Calculated properties

compound; system; functional; O-H distance in the transition state (breaking bond) [Å]; magnitude of the transition state's imaginary frequency (rigid slab) [cm-1]; net Bader charge on the adsorbate in the transition state [e]; zero-point correction to the forward barrier [eV]
the reaction Hacac* → acac* + H* on Al-terminated θ-CuAl2(001); Hacac: acetylacetone (enol), acac: acetylacetonate; rev-vdW-DF2; 1.27; 1228; -2.54; -0.18